DFT results

Calculations on Co₂Ni₂InSnSb₂ (Pmm2) with AM05 (remark: doubtful: it includes the strain energy of another functional's geometry) yield a formation energy of -0.2 eV per atom. Calculations on Y₂Sc₄Ge₃O₂ (I4/mmm) with HSE06 yield a formation energy of -1.8 eV per atom. With PBEsol, we obtain for Ni5Ge (Cmmm) a formation energy of -0.2 eV per atom. With rev-vdW-DF2, we obtain for Nb₂Pt₃S₂Se₈ (C2/m) a formation energy of -0.6 eV per atom. Calculations on Zr₂O₂TeS (Cm) with rev-vdW-DF2 yield a formation energy of -2.3 eV per atom. Calculations on VNbO4 (C2/c) with r2SCAN+D3(BJ)-ATM yield a formation energy of -2.8 eV per atom. Calculations on Ta₂Pd₁₈InGa₃ (I4/mmm) with r2SCAN yield a formation energy of -0.5 eV per atom. Calculations on Bi2In2Te3S3 (Pm) with LDA yield a formation energy of -0.3 eV per atom. With r2SCAN, we obtain for Ba₂Sr₂HfSnS₈ (Pm) a formation energy of -1.9 eV per atom. Calculations on V₂Co₂Zn (P4/mbm) with LDA (remark: doubtful: it includes the strain energy of another functional's geometry) yield a formation energy of -0.2 eV per atom. Calculations on Cu₂Sb₂Se₅ (C2/m) with r2SCAN+D3(BJ) yield a formation energy of -0.2 eV per atom. Calculations on SrCu₂Se₂ (P3̄m1) with rev-vdW-DF2 (remark: doubtful: it includes the strain energy of another functional's geometry) yield a formation energy of -0.8 eV per atom.